1. hydrogen-passivated (2×1) reconstruction of the silicon (001) surface, outside the reaction site, reaction GeCl4(g) → GeCl3* + Cl* (dissociative adsorption; GeCl3 goes to the Si atom and Cl to the Ge atom) at neighbouring atoms of two dimers in one row (bare Si and bare Ge), 2.36 nm² supercell: transition-state theory on RPBE//r2SCAN+rVV10 (remark: r2SCAN+rVV10 missed its lab check on barriers; a lower path may exist) log10 of the reaction rate per free site in s⁻¹ from the gas at 1 Torr and 400 °C -3.6, log10 of the reaction rate per free site in s⁻¹ from the gas at 1 Torr and 600 °C -2.3, log10 of the reaction rate per free site in s⁻¹ from the gas at 1 Torr and 800 °C -1.4, log10 of the reaction rate per free site in s⁻¹ from the gas at 1 Torr and 1000 °C -0.8
2. a-SiO₂ surface with OH coverage of 4.1 nm⁻², etch step (*O)SiF3 + PF5(g) → *OPF4 + SiF4(g) (PF5 breaking the last Si-O back bond; once the site has reacted with 2 HF), initial coordination shell of the reacting Si: 3 F at 1.56, 1.57 and 1.57 Å plus 1 O at 1.60 Å, scissile bond 1.60 Å, supercell area 1.45 nm²: transition-state theory on HSE06-D3(BJ)//r2SCAN+rVV10 (remark: r2SCAN+rVV10 missed its lab check on barriers; one patch of a glass that a learned potential made; one site of one small amorphous model; the surface is metastable, as it has a lower form) log10 of the reaction rate per free site in s⁻¹ from the gas phase at 1 Torr and 25 °C -18.9, log10 of the reaction rate per free site in s⁻¹ from the gas phase at 1 Torr and 250 °C -11.0, log10 of the reaction rate per free site in s⁻¹ from the gas phase at 1 Torr and 600 °C -6.6, common logarithm of the rate coefficient in s⁻¹ for crossing the barrier from the adsorbed state at 25 °C -12.5, common logarithm of the rate coefficient in s⁻¹ for crossing the barrier from the adsorbed state at 250 °C -2.5, common logarithm of the rate coefficient in s⁻¹ for crossing the barrier from the adsorbed state at 600 °C 2.8
3. Ge(110), with one H on each top Ge atom, etch step (*Ge)(*GeH)2GeF + HCl(g) → (*Ge)(*GeH)GeClF + *GeH2 (HCl breaking the Ge-Ge chain bond), 1.36 nm² cell: transition-state theory on HSE06-D3(BJ)//r2SCAN+rVV10 with a ωB97M-V cluster correction (remark: r2SCAN+rVV10 missed its lab check on barriers) log10 of the reaction rate per free site in s⁻¹ from the gas phase at 1 Torr and 25 °C -29.6, log10 of the reaction rate per free site in s⁻¹ from the gas phase at 1 Torr and 250 °C -15.5, log10 of the reaction rate per free site in s⁻¹ from the gas phase at 1 Torr and 600 °C -7.8, common logarithm of the rate coefficient in s⁻¹ for crossing the barrier from the adsorbed state at 25 °C -25.0, common logarithm of the rate coefficient in s⁻¹ for crossing the barrier from the adsorbed state at 250 °C -8.9, common logarithm of the rate coefficient in s⁻¹ for crossing the barrier from the adsorbed state at 600 °C -0.3
4. H-covered Si(001)-2×1 with unrebonded SB steps, reaction Si2H6(g) + H* → SiH3* + SiH4(g) (exchange with a surface group; the molecule's Si atom gives one of its own H atoms to the leaving group, and takes the surface's) at a surface Si atom at a step's edge, 4.73 nm² cell: transition-state theory on HSE06-D3(BJ)//r2SCAN+rVV10 (remark: not checked against measurements) log10 of the reaction rate per free site in s⁻¹ from the gas at 1 Torr and 400 °C -7.3, log10 of the reaction rate per free site in s⁻¹ from the gas at 1 Torr and 600 °C -5.0, log10 of the reaction rate per free site in s⁻¹ from the gas at 1 Torr and 800 °C -3.6, log10 of the reaction rate per free site in s⁻¹ from the gas at 1 Torr and 1000 °C -2.5, log10 of the rate coefficient in s⁻¹ for crossing the barrier out of the adsorbed state at 400 °C -0.3, log10 of the rate coefficient in s⁻¹ for crossing the barrier out of the adsorbed state at 600 °C 2.5